Formula	Space group	Theory	Sommerfeld coefficient γ (r2SCAN, SOC-corrected where applicable) [mJ/(mol K²)]	Anisotropic Eliashberg Tc with the r2SCAN functional (incl. SOC correction, if any) [K]	r2SCAN e-ph coupling parameter λ (incl. SOC correction, if any)	Superconducting critical temperature Tc (isotropic Migdal–Eliashberg, r2SCAN, with any spin–orbit coupling correction) [K]	λep⟨(ħω)²⟩ [meV²]	Logarithmic moment ω_log of the Eliashberg spectral function at the r2SCAN level, after any spin-orbit correction [meV]
orthorhombic TaVW	Imma, No. 74	Eliashberg theory (on r2SCAN's linear response, with PBEsol's spin-orbit correction)	3.95	0.0	0.24	0.0	163.4	22.1